Simulation summary

r2SCAN+SOC run on Sn₄S₅SeTe₂ (Pm, monoclinic), point defect Br_S (site 5 of 5), substitution level 1/10 (remark: doubtful: it includes the strain energy of another functional's geometry) finished: ΔE_sub = -0.25 eV
r²SCAN run on NiPdBaO₄ (Imma, orthorhombic), point defect La_Ba, substitution level 1/4 (remark: doubtful: the moment doesn't fit the electron count, so bands are partly filled on this k-mesh) finished: total spin magnetic moment of the cell = 8.556 μB, maximum spin magnetic moment on a single atom = 1.639 μB
HSE06 run on BiPdBaSb (P2₁/m, monoclinic), point defect V_Pd×, simulation box of 32 atoms finished: density of states within about 0.4 eV of the Fermi energy = 0.344 states/eV per atom
vdW-DF-cx run on Sn₄Rh₃ (R3̄m, rhombohedral), (112̄0) surface, thickness t = 10.2 Å finished: vacuum work function = 4.25 eV
r²SCAN run on MgP₂ (Cmce, orthorhombic), point defect Sb_P (3-fold site), substitution level 1/48 finished: ΔE_sub = 1.01 eV
r²SCAN run on pentavanadium octasulfide (C2/m), Re at the S position (site 1 of 3), site fraction 1/16 (remark: doubtful) finished: total spin magnetic moment of the cell = 11.01 μB, maximum spin magnetic moment on a single atom = 1.824 μB
PBEsol+DMFT run on Y3NiCu2Al3 (P-62m) finished: largest lasting magnetic moment of any d shell in the paramagnetic regime = 0.029 μB, largest unscreened (instantaneous) d-shell local moment = 0.990 μB, quasiparticle mass enhancement factor m*/mb = 1.025
HISS run on Cu₂ScSi (Cmcm, orthorhombic), point defect V_Si×, simulation box of 32 atoms finished: density of states within about 0.4 eV of the Fermi energy = 0.314 states/eV per atom
HSE06 run on PbSr₂Ge₂ (Cmmm, orthorhombic), point defect V_Pb×, simulation box of 30 atoms finished: density of states within about 0.4 eV of the Fermi energy = 0.356 states/eV per atom
HSE06 run on Pt₃Mo₈W (P2/m, monoclinic) finished: density of states within about 0.4 eV of the Fermi energy = 0.655 states/eV per atom
HSE06 run on Pt8Ni (I4/mmm), (100) surface, 4.1 Å film (remark: doubtful) finished: vacuum work function = 4.93 eV
HISS run on Al₂PdPtBa (Cmme, orthorhombic), (110) surface, thickness t = 8.9 Å finished: vacuum work function = 3.22 eV
PBEsol run on NiPt₄Co₃ (I4/mmm, tetragonal), (100) surface, thickness t = 5.7 Å finished: density of states within about 0.2 eV of the Fermi energy = 1.597 states/eV per atom, spin polarization near the Fermi level = -56.19 %, maximum spin magnetic moment on a single atom = 2.104 μB
HSE06 run on InYGeS₄ (P2₁, monoclinic) finished: calculated largest Eg near the Fermi energy = 2.422 eV, calculated E_gap (HOMO-LUMO) = 2.422 eV
HISS run on GaAuCa₂ (Amm2, orthorhombic), (010) surface, thickness t = 8.2 Å finished: calculated Eg = 0.00 eV
r2SCAN+rVV10 run on InNiY (P6̄2m, hexagonal), (101̄0) surface, thickness t = 19.1 Å finished: density of states within about 0.2 eV of the Fermi energy = 0.773 states/eV per atom
BEEF-vdW run on NiRuSc₂ (P4/mmm, tetragonal), (110) surface, thickness t = 9.0 Å finished: vacuum work function = 4.08 eV
LDA run on Pb4Cd3S5Te2 (Cm) (remark: doubtful: it includes the strain energy of another functional's geometry) finished: E_form = -0.47 eV/atom
PBEsol run on Nb₁₀Ti (C2/m, monoclinic) finished: lowest zone-center optical phonon frequency (negative if imaginary) = 91.40 1/cm
HSEsol run on Pb₂GaLiO₆ (P3̄1m, trigonal), (101̄0) surface, thickness t = 14.0 Å finished: E_vac − E_CBM = 6.17 eV
SG4 run on Pd₆NbMg (P4/mmm, tetragonal) finished: density of states within about 0.4 eV of the Fermi energy = 0.560 states/eV per atom
r2SCAN+D3(BJ) run on AlB7N4P4 (Cm) finished: E_form = -0.41 eV/atom
rVV10 run on Mo₂WNb₂S₁₀ (Cm, monoclinic), atomically thin sheet, layer count 2 finished: vacuum work function = 6.05 eV
SOGGA run on C11b PdTi₂, point defect Hf_Ti, substitution level 1/18 (remark: doubtful: it includes the strain energy of another functional's geometry) finished: ΔE_sub = 0.07 eV